Calculated properties

crystal & symmetry & theory & electronic DOS in a window of about ±0.2 eV centered on the Fermi energy [states/eV per atom] \\
\hline
ordered PdGe0.25Si0.75 & Pm & RPBE & 0.254 \\